1. Mg2Rh3Ir3B4 [Pm, monoclinic]: DFT-r2SCAN reflectivity at 450 nm 44 %, reflectivity at 550 nm 46 %, reflectivity at 633 nm 47 %, reflectivity at 650 nm 47 %
2. CoNi8Cu2 [C2/m, monoclinic]: DFT-r2SCAN Vzz at the Co nucleus -3.03 ×10²¹ V/m², asymmetry parameter of the electric field gradient at Co 0.98, size of the Co NMR quadrupolar coupling CQ 30.7 MHz, highest NQR transition frequency for Co 5.90 MHz, Vzz at the Cu nucleus 0.37 ×10²¹ V/m², asymmetry parameter of the electric field gradient at Cu 0.80